Computed values

Formula & System & Functional & Remark & Result \\
\hline
Ruddlesden-Popper Ba2HfO4 & stress-free, space group I4/mmm, the ideal Ruddlesden-Popper cell's axes a ≤ b, single domain at 0 K and fixed strain & PBEsol & not checked against measurements & b-axis large-signal dielectric constant κ for a ±1 MV/cm field swing 42.2; b-axis polarization induced by an electric field of 1 MV/cm 3.65 μC/cm2; stored energy density ∫E dP from 0 to 1 MV/cm along b 1.81 J/cm³ \\
interstitial F in amorphous In-Ga-Zn-O with an In:Ga:Zn atomic ratio of 1:1:2 & site where it relaxes to a fluoride ion in the -1 charge state, F coordinated to Ga (1.90 Å) and In (2.22 Å), Fermi level at the CBM, relative to ½F$_{2}$ & HSE06 (relaxed in HSE06) & a learned potential made the glass; not checked against measurements; one site in one model; includes a lasting rearrangement of the glass & E$_{f}$ (q = -1) -3.02 eV \\
monoclinic Hf$_{0.5}$Zr$_{0.5}$O$_{2}$ (P21/c) alloyed with Lu and Ta at 3.12% and 3.12% of the metal sites, respectively & fully relaxed, single Hf$_{15}$Zr$_{15}$LuTaO$_{64}$ SQS & PBEsol & not checked against measurements & direction-averaged optical permittivity 5.14 \\
isolated neutral B–Cr atom pair & lowest-energy electronic solution found, vs. two non-interacting atoms & scalar-relativistic MP2 & not checked against measurements & interaction energy at a separation of 1.4 Å 0.518 eV; interaction energy at a separation of 1.5 Å 0.472 eV; interaction energy at a separation of 1.6 Å 0.463 eV \\
bare Ru(0001) & reaction MoCl5 → MoCl4* + Cl* at a full inhibitor layer of aniline (bound by aniline → C6H6N* + ½ H2; 1.9 per nm²), less one molecule per cell,, 1.57 nm² cell & r²SCAN+rVV10 & not checked against measurements; other bonds change too & reaction energy before product desorption, relative to the separated reactants -6.64 eV \\
the aqueous cleavage of the Si-O bond of Si(OSiH3)(OH)2-OH (a cluster model of SiO2) by HF & 3 further explicit waters, etchant at 1 mol/L, associative path & PBE0-D3(BJ)/SMD//B3LYP-D4 & this method missed its lab check & maximum Gibbs energy rise from the reactants or any minimum to a later transition state at 25 °C 56.0 kJ mol⁻¹; log10 k (Eyring, per bond, k in s⁻¹, 25 °C, 1 M etchant) 3.0 \\
InGaZnO$_{4}$ (amorphous, quench rate = 3 K/ps) & In atom (neighbours O at 2.13, 2.14, 2.21, 2.23 and 2.30 Å; nearest metal Zn at 2.90 Å; 2.03 Å from the defect) with the most spin in its sphere at an O vacancy (charge +1; the missing O was bonded to 2 In, 1 Ga and 1 Zn; nearest metals Zn at 1.8 Å, In at 2.0 Å, Ga at 2.1 Å, In at 3.1 Å and Ga at 3.6 Å) & HSE06 on r²SCAN geometries & not checked against measurements; a learned potential made the glass; it may ionize in a larger cell; this method's Ga and In couplings were 30 to 70% too small in two measured radicals; the isotropic part lacks core polarization; this form is never the stable one in HSE06 & isotropic hyperfine parameter a for In-115 2690 MHz; weakest principal hyperfine coupling to the indium-115 nucleus 2608 MHz; principal value of A(¹¹⁵In) with the second-largest magnitude 2612 MHz; largest-magnitude eigenvalue of the In-115 hyperfine matrix 2851 MHz \\
a free-standing (010) film of 6 cation layers cut from monoclinic (P21/c) Hf0.5Zr0.5O2 & Hf and Zr in alternate planes, with 1 H2O taken up on each face per 27 Å² cell & PBEsol on r²SCAN+rVV10 geometries & not checked against measurements; sensitive to the arrangement of H & unsigned vacuum potential jump ΔV$_{vac}$ between opposite faces 0.23 eV \\